DFT results

Crystal & Space group & Case & Method & Result \\
\hline
NbW (010) surface & Cmmm, No. 65 & 4.6 Å thick film & BLYP & average DOS within approximately ±0.2 eV of the Fermi level 1.225 states/eV per atom \\
CN$_{2}$Zr$_{3}$ (10$\bar{1}$0) surface & P$\bar{3}$m1, No. 164 & 11.3 Å thick film & DFT-PBEsol & average DOS within approximately ±0.2 eV of the Fermi level 0.321 states/eV per atom \\
fluorite-type Al$_{2}$Cu & Fm$\bar{3}$m, No. 225 & - & r2SCAN+D3(BJ) & average DOS within approximately ±0.2 eV of the Fermi level 0.269 states/eV per atom; Fermi velocity averaged over the Fermi surface 11.86 10⁵ m/s \\
CGePbTe & P3m1, No. 156 & nanosheet, layer count 3 & rev-vdW-DF2 & average DOS within approximately ±0.2 eV of the Fermi level 0.246 states/eV per atom \\